{"formula": "trigonal Pt2 S3 Se3 Ta1", "sg": "P3m1", "case": "neutral S-site vacancy (site 2 of 3), 36-atom cell", "xc": "r²SCAN+D3(BJ)", "density of electronic states g(E) within roughly 0.4 eV on either side of the Fermi level [states/eV per atom]": 0.323}
{"formula": "rhombohedral Ba3 Mg1 Se8 Y3", "sg": "R-3m", "case": "Te substituting for Se (6-fold site), 1 in 16", "xc": "r²SCAN+SOC", "density of electronic states g(E) within roughly 0.4 eV on either side of the Fermi level [states/eV per atom]": 0.216}
{"formula": "orthorhombic Mo2 Nb1 Ta2 V1 W2", "sg": "Cmcm", "xc": "TPSS", "density of electronic states g(E) within roughly 0.4 eV on either side of the Fermi level [states/eV per atom]": 0.772}
{"formula": "tetragonal Ag8 Sn1", "sg": "I4/mmm", "xc": "PBEsol+D3(BJ)", "remark": "doubtful", "density of electronic states g(E) within roughly 0.4 eV on either side of the Fermi level [states/eV per atom]": 0.266}
{"formula": "tetragonal Co9 Se8", "sg": "I4/mmm", "case": "neutral Co-site vacancy (7-fold site), 34-atom cell", "xc": "rev-vdW-DF2", "density of electronic states g(E) within roughly 0.4 eV on either side of the Fermi level [states/eV per atom]": 0.555}
{"formula": "tetragonal N3 Ti2 W2", "sg": "I4/mmm", "case": "neutral W self-interstitial, 35-atom cell", "xc": "DFT (PBEsol)", "density of electronic states g(E) within roughly 0.4 eV on either side of the Fermi level [states/eV per atom]": 0.419}
{"formula": "cubic C1 Ga2 Ti6", "sg": "Fm-3m", "xc": "DFT (PBEsol)", "density of electronic states g(E) within roughly 0.4 eV on either side of the Fermi level [states/eV per atom]": 1.072, "largest local magnetic moment (spin contribution) [μB]": 0.180}
{"formula": "Sc3AgZn8", "sg": "P3m1", "xc": "r²SCAN-L", "density of electronic states g(E) within roughly 0.4 eV on either side of the Fermi level [states/eV per atom]": 0.577}
{"formula": "monoclinic Mo8 Ta3", "sg": "C2/m", "case": "W substituting for Ta (site 2 of 2), 1 in 9", "xc": "rev-vdW-DF2", "density of electronic states g(E) within roughly 0.4 eV on either side of the Fermi level [states/eV per atom]": 0.502}
{"formula": "monoclinic ordered HfPtSe2.5Te1.5", "sg": "Pm", "case": "Sb substituting for Se (site 3 of 5), 1 in 10", "xc": "rVV10", "density of electronic states g(E) within roughly 0.4 eV on either side of the Fermi level [states/eV per atom]": 0.311}
{"formula": "tetragonal Ag1 Ga1 Sc2", "sg": "P4/mmm", "xc": "GAM", "density of electronic states g(E) within roughly 0.4 eV on either side of the Fermi level [states/eV per atom]": 0.845}
{"formula": "hexagonal Ni10 Sn3", "sg": "P63/m", "case": "In substituting for Sn, 1 in 6", "xc": "DFT (PBEsol)", "density of electronic states g(E) within roughly 0.4 eV on either side of the Fermi level [states/eV per atom]": 1.207}